{"compound": "Sc3TiSn2N2", "space_group": "P3m1, trigonal", "system": "biaxially strained by +1.6% in the (0001) plane, cell otherwise fixed", "method": "mBEEF", "density of states within about 0.2 eV of the Fermi level [states/eV per atom]": 0.409}